## alpha-aluminum oxide in R-3c, substitutional arsenic impurity at the oxygen site, net magnetization 1 μB (q = +4), 0 μB (q = +3)
r2SCAN meta-GGA results
remark: it has rearranged away from the named sites; an unsure charge correction; such energies were too low in their lab check
vertical transition energy for radiative electron capture, initial charge state +4: 3.31 eV
vertical photoionization energy for electron emission from charge state +3: 6.43 eV
photon energy of vertical emission on hole capture at charge +3, if radiative: 0.72 eV
vertical photoionisation energy for hole release from charge state +4: 3.84 eV

## bixbyite In2O3 in Ia-3, Ag on In's site, on the In site with 6 O neighbours at a mean 2.19 Å, net spin 0 μB at charge 0 and 1 μB at charge -1
HSE06 hybrid DFT results
remark: the host also self-traps holes; such energies were too low in their lab check
photon energy of vertical emission on hole capture at charge -1, if radiative: 0.96 eV

## wurtzite aluminum nitride, substitutional technetium impurity at the aluminum site, net magnetization 4 μB (q = 0), 5 μB (q = -1), metastable geometry for q = 0
HISS results
remark: such values missed their lab check
vertical transition energy for radiative electron capture, initial charge state 0: 1.74 eV
vertical photoionization energy for electron emission from charge state -1: 3.72 eV
photon energy of vertical emission on hole capture at charge -1, if radiative: 2.90 eV
vertical photoionisation energy for hole release from charge state 0: 4.87 eV

## β-silicon nitride, hydrogen at an interstitial site neighboring a substitutional germanium impurity at the silicon site, net magnetization 1 μB (q = 0), 0 μB (q = -1)
DD-r²SCAN results
remark: it has rearranged away from the named sites; one charge is never the lowest (negative U); such values missed their lab check
vertical transition energy for radiative electron capture, initial charge state 0: 2.74 eV
vertical photoionization energy for electron emission from charge state -1: 5.04 eV
photon energy of vertical emission on hole capture at charge -1, if radiative: 1.91 eV
vertical photoionisation energy for hole release from charge state 0: 4.21 eV

## monoclinic hafnia in P2₁/c, hydrogen at an interstitial site neighboring a substitutional indium impurity at the hafnium site, net magnetization 0 μB (q = 0), 1 μB (q = -1)
DD-r²SCAN results
remark: one charge is never the lowest (negative U); the host also self-traps holes; such values missed their lab check
photon energy of vertical emission on hole capture at charge -1, if radiative: 5.01 eV

## 3C-silicon carbide in F-43m, substitutional platinum impurity at the silicon site, net magnetization 2 μB (q = 0), 3 μB (q = -1)
HSE06 hybrid DFT results
remark: the spin is unsure; such energies were too low in their lab check
vertical transition energy for radiative electron capture, initial charge state 0: 0.19 eV
vertical photoionization energy for electron emission from charge state -1: 0.78 eV
photon energy of vertical emission on hole capture at charge -1, if radiative: 1.45 eV
vertical photoionisation energy for hole release from charge state 0: 2.04 eV

## cubic yttria, substitutional antimony impurity at the yttrium site, on Y bonded to 6 O at 2.28 Å on average, magnetization 0 μB per cell at charge +2 and 1 μB per cell at charge +1
DD-r²SCAN results
remark: one charge is never the lowest (negative U); such values missed their lab check
vertical transition energy for radiative electron capture, initial charge state +2: 0.95 eV
vertical photoionization energy for electron emission from charge state +1: 4.29 eV

## m-zirconium dioxide, substitutional arsenic impurity at the oxygen site, O site in a shell of 3 Zr, mean radius 2.09 Å, charge states +1 and 0 with net moments of 0 μB and 1 μB respectively, the +1 state being metastable
r2SCAN meta-GGA results
remark: it has rearranged away from the named sites; a lower electronic state was found; one charge is never the lowest (negative U); the host also self-traps holes; such energies were too low in their lab check
photon energy of vertical emission on hole capture at charge 0, if radiative: 1.25 eV

## hexagonal lanthana, substitutional nickel impurity at the lanthanum site, net magnetization 1 μB (q = -2), 0 μB (q = -3)
HSE06 hybrid DFT results
remark: it has rearranged away from the named sites; a lower electronic state was found; the host also self-traps holes; such energies were too low in their lab check
photon energy of vertical emission on hole capture at charge -3, if radiative: 3.25 eV

## wurtzite zinc(II) oxide, zinc vacancy neighboring a substitutional indium impurity at the zinc site, net magnetization 1 μB (q = 0), 0 μB (q = -1)
DD-r²SCAN results
remark: such values missed their lab check
vertical transition energy for radiative electron capture, initial charge state 0: 1.05 eV
vertical photoionization energy for electron emission from charge state -1: 2.78 eV
photon energy of vertical emission on hole capture at charge -1, if radiative: 0.57 eV
vertical photoionisation energy for hole release from charge state 0: 2.30 eV

## ZnTe in F-43m, vacancy of Te, net spin 0 μB at charge +2 and 1 μB at charge +1
HSE06 hybrid DFT results
remark: one charge is never the lowest (negative U); such energies were too low in their lab check
vertical transition energy for radiative electron capture, initial charge state +2: 0.09 eV
vertical photoionization energy for electron emission from charge state +1: 1.66 eV
photon energy of vertical emission on hole capture at charge +1, if radiative: 0.59 eV
vertical photoionisation energy for hole release from charge state +2: 2.16 eV

## tetragonal STO in I4/mcm, substitutional rhodium impurity at the titanium site, net magnetization 3 μB (q = +2), 2 μB (q = +1)
DD-r²SCAN results
remark: depends on the cell's size; may include a distortion of the host itself; such values missed their lab check
vertical transition energy for radiative electron capture, initial charge state +2: 2.19 eV
vertical photoionisation energy for hole release from charge state +2: 1.56 eV